Simulation summary

TPSS predicts that In5Al2As5Sb2 (R3m, No. 160) (remark: doubtful: it includes the strain energy of another functional's geometry) has an E_form of -0.2 eV per atom. PET-MAD-S 1.6 (machine-learned potential) gives NaCsGeF6 (F-43m, No. 216) an E_form of -2.9 eV per atom. DFT-PBE predicts that TaWSe4 (P-6m2, No. 187) (remark: doubtful: it includes the strain energy of another functional's geometry) has an E_form of -0.6 eV per atom. DFT-r2SCAN predicts that CdSnO2 (P4mm, No. 99) (remark: doubtful: it includes the strain energy of another functional's geometry) has an E_form of -1.1 eV per atom.